## silanol-terminated SiO₂ (α-cristobalite, (101) face) with 4.9 single ≡Si–OH sites per nm², C atom (in a molecule with no bond to the surface; bonded to 2 O and C) of intact adsorbed EtCOOH, at a coverage of 0.61/nm²
r2SCAN ΔSCF on r2SCAN+rVV10 geometries results
remark: not checked against measurements
core-level C 1s binding-energy shift (relative to C bonded to 2 O and C in gaseous EtCOOH): -0.09 eV
initial-state part of the C 1s shift (relative to C bonded to 2 O and C in gaseous EtCOOH): 0.84 eV
final-state (screening) part of the C 1s shift (relative to C bonded to 2 O and C in gaseous EtCOOH): -0.93 eV